DFT results

HfO₂(1̄11) (monoclinic, clean surface), C atom (in C4H10N; bonded to 3 H and C; one of 3 alike) of reacted SiH2(NHtBu)2 (split into C4H12NSi (on Hf and O) and C4H10N (on Hf)), coverage 0.76 per nm² by r2SCAN ΔSCF on r2SCAN+rVV10 geometries (remark: not checked against measurements; other products may be lower) → core-level C 1s binding-energy shift (relative to C bonded to 3 H and C in gaseous SiH2(NHtBu)2) -0.21 eV, initial-state part of the C 1s shift (relative to C bonded to 3 H and C in gaseous SiH2(NHtBu)2) 0.79 eV, final-state (screening) part of the C 1s shift (relative to C bonded to 3 H and C in gaseous SiH2(NHtBu)2) -1.00 eV
anatase TiO2 (space group I41/amd), vacancy of Ti, charge 0, spin 1, about C1 symmetry, nucleus: O with 1 O at 1.21 Å, part of the defect and with the most spin by HSE06 (remark: the state is in doubt) → principal ¹⁷O hyperfine value (smallest in size) 57.6 MHz, principal ¹⁷O hyperfine value (middle in size) -86.0 MHz, principal ¹⁷O hyperfine value (largest in size) -88.2 MHz, core-polarization part of the isotropic ¹⁷O hyperfine coupling 78.2 MHz
clean amorphous InGaZnO₄, O atom (bonded to H and C; donating an H bond to O) of intact adsorbed acetic acid, coverage 0.86 per nm² by r2SCAN on r2SCAN+rVV10 geometries (remark: one small patch, and a learned potential made the glass; at best metastable, as a reacted form is lower) → Bader charge of O (ground state) -1.24 e, Bader charge of O (with the core hole, counting its charge) -0.71 e, adsorbate's gain of Bader electrons with the core hole (which overstates the charge transfer) 0.19
the gas-phase reaction ZnClBr → ZnCl + Br by a collision-limit estimate on r2SCAN-D4//PBE0-D3(BJ) (remark: not checked against measurements) → log10 of an upper bound on the high-pressure rate constant in s⁻¹ (200 °C) -24.7, log10 of an upper bound on the high-pressure rate constant in s⁻¹ (300 °C) -17.5, log10 of an upper bound on the high-pressure rate constant in s⁻¹ (400 °C) -12.5
tetragonal SrTiO₃ (space group I4/mcm), V_O-V_Sr associate, charge +1, spin 1/2, on the O site with 4 Sr and 2 Ti at a mean 2.49 Å, about C1 symmetry, nucleus: O with 2 Ti at 1.95 to 1.98 Å and 2 Sr at 2.60 to 2.67 Å, 2.89 Å from the atom with the most spin, mean of 2 alike by DD-PBE0 on HSE06 geometries (remark: this charge is never the stable one; some of the distortion may be the host's own) → isotropic ¹⁷O hyperfine coupling a -4.38 MHz, axial ¹⁷O hyperfine coupling b (A∥ = a + 2b) -4.60 MHz, quadrupole coupling eQVzz/h of ¹⁷O -1.28 MHz, net spin on the atom (in its Voronoi cell) 0.027 electrons
amorphous oxide of In and Ga in the atomic ratio 2:1, Ga atom (bonded to 5 O at 1.87 to 2.32 Å), defect-free, quenched sample 2 by LAK on r2SCAN geometries (remark: such values missed their lab check; a learned potential made the glass) → quadrupole coupling C_Q of ⁷¹Ga 22.4 MHz
gaseous InCpCl2, name: dichloro(cyclopentadienyl)indium by binary-encounter-Bethe (BEB) theory on Hartree-Fock orbitals with an ωB97M-V threshold (remark: not checked against measurements) → total electron-impact ionization cross section at 70 eV 20.0 Å², total electron-impact ionization cross section at 100 eV 19.4 Å², total electron-impact ionization cross section at 200 eV 15.5 Å², total electron-impact ionization cross section at 500 eV 9.22 Å², total electron-impact ionization cross section at 1000 eV 5.63 Å²
clean C54-TiSi₂(001) surface, reaction AcOH → OAc* + H* (by O-H scission, with further changes of bonds; AcOH = acetic acid), 1.57 nm² cell by r2SCAN+rVV10 (remark: this method missed its lab check on barriers; includes a rearrangement of the surface; other bonds change too; the slab has a lower form) → activation barrier (from the adsorbed state) 0.88 eV
the aqueous cleavage of the Ge-H bond of GeH(GeH3)2-H (a cluster model of germanium) by HF, 4 further explicit waters, etchant at 1 mol/L, direct path with no adduct by PBE0-D3(BJ)/SMD//B3LYP-D4 (remark: this method missed its lab check; ωB97M-V's barriers for Ge and SiGe are far above those from measured etch rates) → Gibbs energy barrier at 25 °C (largest rise from the reactants or any minimum reached first) 138.7 kJ/mol, log10 of the Eyring rate per bond in s⁻¹ (25 °C, 1 mol/L of etchant) -11.5
Cl₂ on low-cristobalite SiO₂(101) with OSiMe3 and OH densities of 2.4 and 2.4 per nm², respectively, coverage 0.61 per nm², reacted: split into CH3Cl (with CH3 from the surface, unbound) and Cl (on Si), 1 Cl-Cl bond opened by r2SCAN+rVV10 (remark: not checked against measurements; one of several forms of this termination; other products may be lower) → reactive adsorption energy from the gas (negative if exothermic) -2.67 eV
pristine Rh(111), Cl atom (bonded to Hf, and to Rh of the surface; one of 3 alike) of intact adsorbed HfCl4, coverage 1.01 per nm² by r2SCAN+rVV10 → bond length Cl-Hf 2.51 Å, bond length Cl-Rh (to the surface) 2.41 Å, height above the adsorbate-free surface's top heavy atom 2.5 Å
bare Si(100) slab with p(2×2) dimer buckling, surface Si atom (bonded to 3 Si, and to F of the adsorbate; 0.3 Å below the adsorbate-free surface's top heavy atom; one of 3 alike) beside reacted ClF3 (split into Cl (on Si) and 3 × F (on Si)), coverage 0.85 per nm² by r2SCAN ΔSCF on r2SCAN+rVV10 geometries (remark: other products may be lower) → core-level Si 2p3/2 binding energy (from the vacuum level of the adsorbate-free surface, calibrated to one measured line) 105.44 eV, core-level Si 2p3/2 binding-energy shift (relative to the substrate's own line) 1.20 eV, initial-state part of the Si 2p3/2 shift (relative to the substrate's own line) 0.78 eV, final-state (screening) part of the Si 2p3/2 shift (relative to the substrate's own line) 0.42 eV
insertion reaction GeCl₄ + SiF₂ → GeCl₃SiClF₂ in the gas phase by CCSD(T)//ωB97X-D3(BJ) (remark: the same calculation in ωB97M-V missed its lab check on activation energies; its basis overbinds saddles with such heavy atoms, so the barrier is probably too low) → activation enthalpy at 298 K (from separated reactants, singlet path) 58.8 kJ/mol
a shorted capacitor of polar (Pca21) ZrO2 (001) between Ta(110) electrodes, 8 cation planes thick, bcc Ta strained to fit the film, abrupt single-domain model, polarization counted from cubic fluorite by PBEsol on r2SCAN+rVV10 geometries (remark: the same calculation in r2SCAN+rVV10 missed its lab check; includes any change in the interface's bonding) → change in the electron barrier on polarization switching (pointing away from the electrode minus toward it) -0.16 eV
a-In–Ga–Zn–O with cation ratio In:Ga:Zn = 2:1:2, In atom (bonded to 5 O; 3.69 Å from the defect) at interstitial H (charge +1; as a hydroxyl; nearest metals Ga at 2.3 Å, Ga at 2.5 Å, Zn at 2.7 Å, Ga at 3.3 Å and In at 3.3 Å) by LAK on r2SCAN geometries (remark: such values missed their lab check, which had only other elements; a learned potential made the glass; includes a lasting rearrangement of the glass; the sign means little, as η is near 1) → quadrupole coupling C_Q of ¹¹⁵In -230 MHz
gaseous Zr(OMe)4(CO) by PBE0-D3(BJ) → shortest Zr-O distance (centre to ligand) 1.930 Å, longest Zr-O distance (centre to ligand) 1.940 Å, Zr-C distance (centre to ligand) 2.966 Å, intrinsic atomic orbital charge on the central Zr 1.57 e, Bader charge on the central Zr 2.65 e
short-circuited W(110)/Hf₀.₅Zr₀.₅O₂(001)/W(110) capacitor with a polar Pca2_1 film, 8 cation planes thick, ordered alloy, bcc W strained to fit the film, abrupt single-domain model, polarization counted from cubic fluorite, with Nb in place of all the outermost cations and 1/2 O added for each outermost cation at its top interface, polarized toward the top interface, planes counted from the interface that the polarization points away from by r2SCAN+rVV10 (remark: not checked against measurements) → mean cation Bader charge in cation plane 1 2.44 e, mean cation Bader charge in cation plane 2 2.67 e, mean cation Bader charge in cation plane 3 2.67 e, mean cation Bader charge in cation plane 4 2.67 e, mean cation Bader charge in cation plane 5 2.67 e, mean cation Bader charge in cation plane 6 2.67 e
Ru(0001), with a quarter layer of O in hcp hollows (2×2), C atom (in C6H6, which has no bond to the surface; bonded to H and 2 C; one of 6 alike) of reacted Mo(C6H6)2 (split into C6H6Mo (on O and Ru) and C6H6 (with no bond to the surface)), coverage 0.99 per nm² by r2SCAN ΔSCF on r2SCAN+rVV10 geometries (remark: not checked against measurements; other products may be lower) → initial-state part of the C 1s shift (relative to C bonded to H, 2 C and Mo in gaseous Mo(C6H6)2, after adding the adsorbate-free surface's work function) 1.02 eV
H₂S at the β-Si₃N₄(0001) surface with F and NH densities of 6.0 and 6.0 per nm², coverage 0.67 per nm², intact by CCSD(T)-corrected RPA+rSE//r2SCAN+rVV10 (remark: not checked against measurements) → adsorption energy (negative if bound) -0.26 eV
solid Sn(iPr-amd)2, molecular crystal, space group Pbca, 8 formula units per primitive cell by PBE0-D4//rev-vdW-DF2 (remark: the same calculation in rev-vdW-DF2 missed its lab check on differences between like compounds) → static sublimation energy (no vibrations) 107.6 kJ/mol, sublimation enthalpy at 298 K 103.6 kJ/mol, D4 dispersion part of the static sublimation energy 125.5 kJ/mol
rutile-type TiO₂ with 2 substitutional La on the Ti sublattice and 2 interstitial Li per 8-formula-unit cell, lowest arrangement found, stress-free, space group Ima2, the ideal rutile cell's axes a ≤ b by LDA (remark: the same calculation in PBEsol on the r2SCAN+rVV10 structure missed its lab check) → optical permittivity along a 5.29, optical permittivity along b 5.29, optical permittivity along c 5.41
SnO2 (P42/mnm) with Mo on 4.17% of the Sn sites (1.1×10²¹ cm⁻³), periodic array of neutral dopants, at the undoped r2SCAN lattice, no spin-orbit coupling by HSE06 on r2SCAN geometries (remark: not checked against measurements) → calculated mean energy of the second-lowest majority-spin impurity band in the gap (above the valence band edge) 2.18 eV, calculated bottom of the second-lowest majority-spin impurity band in the gap (above the valence band edge) 2.16 eV, calculated top of the second-lowest majority-spin impurity band in the gap (above the valence band edge) 2.20 eV, filling of the second-lowest majority-spin impurity band in the gap 100 %, share on Mo of the second-lowest majority-spin impurity band in the gap 70 %, share on Mo's neighbors of the second-lowest majority-spin impurity band in the gap 21 %
aqueous cleavage of the Si-C bond of SiF-CH2 at a corner of the cage Si4(CH2)6, whose other corners bear H (a cluster model of SiC) by HF2⁻, 3 further explicit waters, etchant at 1 mol/L, an alternative to the lowest path found, direct path with no adduct by LC-ωPBE-D3(BJ)/SMD//B3LYP-D4 (remark: this method missed its lab check) → Gibbs energy barrier at 25 °C (largest rise from the reactants or any minimum reached first) 180.8 kJ/mol
MoF₆(ads) on hex. MoSi₂(101̄1) (Si-term.) by RPBE//rev-vdW-DF2 (remark: the same calculation in rev-vdW-DF2 missed its lab check; the surface itself rearranges) → adsorption energy (negative if bound) -0.95 eV, formation energy (against Mo(s), HF(g) and H2(g)) -2.08 eV
gas-phase dissociative electron attachment e⁻ + MoCp(CO)3 → Mo(CO)3 + Cp⁻ by ωB97M-V//ωB97X-D3(BJ) (remark: not checked against measurements) → thermochemical threshold energy at 0 K 2.27 eV
Al₃Sc (space group Pm3̄m), free-standing 0.72 nm thick (110) film, 5 atomic layers, both faces Al-terminated, with 4.2 Cl atoms/nm² adsorbed in an ordered layer on the top face by r²SCAN → relaxed interlayer spacing (layers 1 and 2 from the top) 1.385 Å, relaxed interlayer spacing (layers 2 and 3 from the top) 1.500 Å, relaxed interlayer spacing (layers 3 and 4 from the top) 1.504 Å
one Ag atom on free-standing pristine monolayer h-BN, at 2% biaxial tension by HSE06+rVV10 on r2SCAN+rVV10 geometries (remark: not checked against measurements) → barrier to pass through the sheet from where it lands 8.95 eV
the gas-phase reaction Nb(CH3)3Cl2 → Nb(CH3)3Cl + Cl by ωB97M-V//PBE0-D3(BJ) (remark: not checked against measurements) → reaction enthalpy at 298 K 365.3 kJ/mol
hexagonal La₂O₃, B_O, on the 1a site with 6 La + 6 O neighbours at a mean 2.94 Å by r²SCAN (remark: the spin is unsure) → unpaired electrons (charge +5) 0.0, unpaired electrons (charge +1) 2, unpaired electrons (charge 0) 3, unpaired electrons (charge -1) 2, unpaired electrons (charge -2) 1, unpaired electrons (charge -3) 0.0
Ge, Mnᵢ, net spin 5 μB at charge +2 and 4 μB at charge +1 by HISS (remark: such values missed their lab check) → relaxation energy (charge +2, from the geometry of charge +1) 0.08 eV, Huang Rhys factor (charge +2, from the geometry of charge +1) 5.1, effective phonon energy (charge +2, along the +2/+1 configuration coordinate) 16 meV, relaxation energy (charge +1, from the geometry of charge +2) 0.08 eV, Huang Rhys factor (charge +1, from the geometry of charge +2) 4.8, effective phonon energy (charge +1, along the +2/+1 configuration coordinate) 16 meV
layered hexagonal AlN alloyed with B (16.7% of the cation sublattice), flat layers imposed, clamped to the wurtzite phase's (0001) plane at -2% biaxial strain, one quasi-random Al40B8N48 cell by r2SCAN+rVV10 → volume per cation site 19.26 Å³, c/a ratio 1.719, mean in-plane stress (positive if tensile) -24.7 GPa
decomposition of surface-bound SiI₂OH to SiIOH* and I* on Ru/Si-terminated CsCl-type RuSi (110) by harmonic transition-state theory on optB88-vdW//rev-vdW-DF2 (remark: the same calculation in rev-vdW-DF2 missed its lab check on barriers) → log10 of the forward rate constant in s⁻¹ (200 °C) 10.5, log10 of the forward rate constant in s⁻¹ (300 °C) 10.8, log10 of the forward rate constant in s⁻¹ (400 °C) 11.0, log10 of the backward rate constant in s⁻¹ (300 °C, per site at unit coverages) 11.4